DFT results

formula  space group  case  method  remark  substitution energy [eV]
Ge2TeSe  R3m  I substituting for Te (site 2 of 2), 1 in 8  RPBE  doubtful: it includes the strain energy of another functional's geometry  0.8
Ga3AlAs4  P-4m2  Hg substituting for Ga (site 2 of 2), under +1% of biaxial strain in the (001) plane, 1 in 12  SevenNet-0 (machine-learned potential)  -  1.1
HfMoC  P3m1  boron incorporated on the carbon sublattice, 1 in 9  DFT (PBE)  -  0.6
HfZr₂TiO₈  Pm  silicon incorporated on the titanium sublattice, 1 in 4  DFT (PBE)  -  1.4
MgCdTe2  P-4m2  Se substituting for Te, 1 in 16  PET-OMat-S (machine-learned potential)  -  -0.5
A15 Nb₃Ga  Pm-3n  tin incorporated on the gallium sublattice, 1 in 8  DFT (PBE)  -  0.2
GaNO₄  I-4  tin incorporated on the gallium sublattice, 1 in 4  PBE+D3(BJ)  doubtful: it includes the strain energy of another functional's geometry  2.0
NbWAlC  P-6m2  boron incorporated on the carbon sublattice, 1 in 8  DFT (PBE)  -  -0.2
GeBi₂Se₄  R3m  lithium incorporated on the germanium sublattice, 1 in 4  r2SCAN+rVV10  -  -1.6
Ga3AlO6  Cm  In substituting for Ga (site 3 of 3), 1 in 9  r2SCAN meta-GGA  doubtful: it includes the strain energy of another functional's geometry  1.6
MgAgAs-type hafnium nickel tin  -  aluminum incorporated on the tin sublattice, 1 in 8  r2SCAN meta-GGA  -  0.8
Ir₄Mn₃Al  Im-3m  germanium incorporated on the manganese sublattice, 1 in 12  DFT (PBEsol)  -  -0.5
palladium (Pd)  -  substitutional iridium atom, 1 in 27  DFT (PBEsol)  -  0.5
B2 ScAl  Pm-3m  Zr substituting for Sc, 1 in 16  DFT (PBEsol)  -  0.3
Mo4S3Se4Te  Pm  P substituting for Se (site 4 of 4), 1 in 8  PBE+rVV10L  doubtful: it includes the strain energy of another functional's geometry  1.2
InGaSb₂  P3m1  germanium incorporated on the antimony sublattice (site 5 of 6), 1 in 18  MACE-MPA-0 (machine-learned potential)  -  0.5
Li₂GaPTe  P4/mmm  germanium incorporated on the phosphorus sublattice, 1 in 5  DFT (PBEsol)  doubtful  1.1
indium antimonide (InSb)  -  selenium incorporated on the antimony sublattice, 1 in 16  DFT (PBEsol)  doubtful  -0.2
ZrSnS4  Imma  P substituting for S (next to 1 Sn and 2 Zr), 1 in 16  DFT (PBE)  -  2.1
Sr2H3I  P-3m1  Te substituting for I, 1 in 4  r2SCAN meta-GGA  doubtful: it includes the strain energy of another functional's geometry  1.8
antifluorite diiridium phosphide  -  boron incorporated on the phosphorus sublattice, 1 in 8  DFT (PBEsol)  doubtful: it includes the strain energy of another functional's geometry  1.7
Na₂Mg₂SbAs  Pmma  germanium incorporated on the antimony sublattice, 1 in 4  DFT (PBEsol)  -  1.4
Ta₂Nb₄C₃  Cm  hafnium incorporated on the tantalum sublattice (site 2 of 2), 1 in 6  r2SCAN+SOC  doubtful: it includes the strain energy of another functional's geometry  0.0
CdInAlO₄  R3m  tin incorporated on the indium sublattice, under +1.5% of biaxial strain in the (0001) plane (on the ordered crystal's own axes), 1 in 4  DFT (PBEsol)  -  0.3